Simulation summary

At the PET-OMat-S (machine-learned potential) level, TiTa2NiSi4 [Pmm2] (under 6 GPa) (remark: doubtful: it relaxed to a cell whose proportions differ from the given one's by over 8%) shows an average volume per atom of 14.2 Å^3/atom.

According to LDA+U, CsCrAs2S7 [C2] (on the lattice of CsCrP2S7) has a maximum site-projected spin moment of 3.094 μ_B.

At the WC level, ReO3 [P6/mmm] (at the lattice parameters of WO3) shows a density of states within about 0.2 eV of the Fermi energy of 0.206 states/eV per atom and a Fermi-surface average of vF of 7.180 10⁵ m/s.

According to LDA, Pt2Cu3Al5 [P4/mmm] (+3.6% [110] uniaxial strain, lateral dimensions fixed) has a density of states within about 0.2 eV of the Fermi energy of 0.276 states/eV per atom.

According to HSE06, Hf5Mn4Co [P4/mmm] (remark: doubtful: it relaxed to a cell whose proportions differ from the given one's by over 8%) has a calculated band gap Eg of 0.00 eV.

At the LAK level, PbCd2SnTe4 [Pmmm] (remark: doubtful: it includes the strain energy of another functional's geometry) shows a ΔEf of -0.31 eV atom⁻¹.

At the HSE06 level, Ba5P2OSe [P4/mmm] shows a ΔEf of -1.66 eV atom⁻¹.

At the r2SCAN+SOC level, Ca2Pt2GaSn3 [Cm] (under 1 GPa) shows a density of states within about 0.2 eV of the Fermi energy of 0.287 states/eV per atom.